DFT results

Q: What does hybrid DFT (HSE06) give for P substituting for S in yttrium sesquisulfide in Pnma (4c (0.12, 0.25, 0.94))?
A: The (3+/+) transition level above the valence band is 0.54 eV, the (3+/+) transition level below the conduction band is 0.91 eV, the (+/-) transition level above the valence band is 1.24 eV and the (+/-) transition level below the conduction band is 0.21 eV.

Q: What does r2SCAN+rVV10 with HSE06 band edges give for Ba vacancy in BaTe2 in I4/mcm (in the growth that favours it most) (remark: further charges may be stable)?
A: The midgap formation energy is 0.47 eV.

Q: What does r2SCAN with HSE06 band edges give for a Sn antisite on the Zn site in kesterite silver zinc tin sulfide (remark: further charges may be stable)?
A: The unpaired-electron count n_unp at a net charge of +2 is 0.00, the unpaired-electron count n_unp at a net charge of +1 is 1 and the unpaired-electron count n_unp at a net charge of 0 is 0.00.

Task: estimate the DFT (r2SCAN) result for the (111) surface of pyrite-type OsS2 in Pa-3 (ending in 3 S over S).
Answer: direction-averaged surface stress (tensile positive) 3.6 N/m